Computed values

| formula | case | functional | remark | Bader charge of O (ground state) [e] | Bader charge of O (with the core hole, counting its charge) [e] |
|---|---|---|---|---|---|
| clean m-HfO2(-111) | surface O atom (bonded to 2 Hf, and to Ti of the adsorbate; 0.2 Å above the adsorbate-free surface's top heavy atom) beside reacted TiI4 (split into I3Ti (on Hf and O) and I (on Hf)), adsorbate coverage of 0.76 per nm² | r²SCAN on r²SCAN+rVV10 geometries | other products may be lower | -1.17 | -0.75 |